Calculated properties

Sc3In2Te6 (space group C2/m), (010) surface, 12.3 Å film; PBEsol; calculated band gap: 0.00 eV
Li2Ba2ZrS5 (space group C2/m), point defect Pt(Li), 1 in every 6 substituted; PBEsol; substitutional energy: 2.78 eV
CaCrF5 (space group C2/c), point defect Y(Ca), 1 in every 4 substituted; PBEsol; substitutional energy: -0.65 eV
K2ZnO2 (space group Ibam), Rb substituting for K, 1 in 12; MN12-SX; calculated largest eigenvalue gap in the neighborhood of the Fermi level: 3.382 eV; calculated occupied-unoccupied gap: 3.382 eV